DFT results

Task: estimate the transition-state theory on optB88-vdW//r2SCAN+rVV10 result for the reaction Mo(CO)6 → Mo(CO)5* + CO* at a full inhibitor layer of butyl(dimethylamino)dimethylsilane (bound by SiMe2(nBu)(NMe2) → SiC8H20N* + ½ H2; 2.0 per nm²), less one molecule per cell, on bare W(110) (1.48 nm² cell, gas at 10 Pa) (remark: not checked against measurements; from a constrained structure, not a true saddle; with estimated vibrations).
Answer: log10 of the back-reaction rate constant in s⁻¹ at 250 °C 10.9 and log10 of the reaction probability per impingement at T = 250 °C 0.0